Simulation summary

| formula | symmetry | system | functional | remark | result |
|---|---|---|---|---|---|
| α-cristobalite SiO2(101) with 4.9 single silanols per nm² | - | band of the bend of OH bonded to Si (mixed with the Si-O stretch of OH bonded to Si; motion of the slab's own bonds; the lower in wavenumber of 2 such; 2 modes per cell) at the reacting site before the step O-HfCl3* + Me2NNH2 → O-HfCl2(NHNMe2)* + HCl (earlier: HfCl4 binds at O-H and loses Cl as HCl), 1.6 nm² cell | rev-vdW-DF2 | such values missed their lab check in r2SCAN+rVV10; less sure, as it couples to atoms that were held | harmonic freq. (intensity-weighted avg.) 844 1/cm |
| monoclinic ZrO2 | P21/c | N on O's site next to N on O's site, charge +2, at a 3-fold site of O, C1 symmetry, local vibrational mode: the only one, mainly a stretch of N-N | RPBE at r2SCAN's lattice | its lab check passed, but had no case like this; the ground state's spin is unsure | harmonic vibrational frequency 1437 1/cm |
| cubic (zinc-blende) ZnS(110) with H2S adsorbed two-thirds molecularly and one-third dissociatively as SH and H, at one molecule per surface Zn site | - | band of the bend of SH bonded to Hf and Zn (the 4th highest in wavenumber of 4 such; one mode per cell) at the reacting site after the step S-H* + HfCl4 → S-HfCl3* + HCl, in-plane cell area of 1.2 nm² | r2SCAN+rVV10 | the product may have lower forms; less sure, as it couples to atoms that were held | harmonic frequency 374 1/cm |
| bare InP(110) | - | band of the antisymmetric Mo-O stretch of O bonded to In and Mo (one mode per cell) at the reacting site after the step MoO2Cl2 → MoO2Cl* + Cl*, 1.5 nm² cell | rev-vdW-DF2 | the product may have lower forms | harmonic frequency 846 1/cm |
| cubic gallium monophosphide | - | (V_Ga–O_P) defect complex, charge 0, C3v symmetry, local vibrational mode: the 2nd highest of 2, in a phonon gap | PBEsol at r2SCAN's lattice | its lab check passed, but had no case like this | harmonic vibrational frequency (64-site supercell, single k-point) 268 1/cm |
| CuAu-I ordered In0.5Ga0.5As | - | (V_As–Si_Ga) defect complex, In and Ga in alternate (001) planes (the real alloy is mostly random), charge 0, Cs symmetry, local vibrational mode: the highest of 3 | PBEsol at r2SCAN's lattice | - | harmonic vibrational frequency (64-site supercell, single k-point) 315 1/cm |
| rutile germanium(IV) oxide | - | (N_O–Al_Ge) defect complex, charge +4, C1 symmetry, local vibrational mode: the highest of 4 found about its light atoms | r2SCAN meta-GGA | its lab check passed, but had no case like this; the defect has a further local mode, which wasn't calculated; further local modes may be missing | harmonic vibrational frequency 1258 1/cm; harmonic wavenumber after ¹⁴N → ¹⁵N isotopic substitution at the defect N atom 1237 1/cm; harmonic LVM frequency with one ¹⁶O located 1.26 Å from the defect N replaced by ¹⁸O 1237 1/cm |
| Si(001)-2×1 surface without adsorbates | - | band of the bend of SiH bonded to B, C and two Si (the higher in wavenumber of 2 such; one mode per cell) at the reacting site after the step BH3(g) → BH2* + H* (at the two atoms of one dimer (bare Si and bare C)), in-plane cell area of 2.4 nm² | rev-vdW-DF2 | the product may have lower forms | harmonic frequency 641 1/cm |
| diamond (carbon) | - | (Si_C–N_C) defect complex, charge -1, Cs symmetry, local vibrational mode: the 2nd highest of 2 | r2SCAN meta-GGA | - | harmonic vibrational frequency 1383 1/cm; harmonic wavenumber after ¹⁴N → ¹⁵N isotopic substitution at the defect N atom 1368 1/cm; wavenumber ν̃ in the harmonic approximation (Si-30 replacing Si-28 on the defect's Si site) 1381 1/cm |
| ordered Hf0.5Zr0.5O2 | Pc | (Si_Hf–Si_Hf) defect complex, polar orthorhombic phase, Hf and Zr in alternate (001) planes, charge 0, C1 symmetry, local vibrational mode: the 3rd highest of 3 found about its light atoms, mostly of atoms other than the defect's Si and Si | PBEsol at r2SCAN's lattice | its lab check passed, but had no case like this; may lie within the host's longitudinal optical band | harmonic vibrational frequency (96-site supercell, single k-point) 785 1/cm |
| cassiterite (tin(IV) oxide) | - | (N_O–Ga_Sn) defect complex, charge +4, C1 symmetry, local vibrational mode: the 4th highest of 4 found about its light atoms, in a phonon gap | r2SCAN meta-GGA | its lab check passed, but had no case like this | harmonic vibrational frequency 430 1/cm; harmonic wavenumber after ¹⁴N → ¹⁵N isotopic substitution at the defect N atom 427 1/cm; harmonic LVM frequency with one ¹⁶O located 1.27 Å from the defect N replaced by ¹⁸O 425 1/cm |
| InGaZnO4 (amorphous, surface OH: 6.9 nm⁻²) | - | band of the Ga-O stretch of OH bonded to Ga and In (one mode per cell) at the reacting site before the step O-GaMe2* + H2O → O-GaMe(OH)* + CH4 (earlier: GaMe3 binds at O-H and loses Me as CH4), in-plane cell area of 1.2 nm² | rev-vdW-DF2 | such values missed their lab check in r2SCAN+rVV10; one small patch, and a learned potential made the glass; less sure, as it couples to atoms that were held | harmonic frequency 522 1/cm |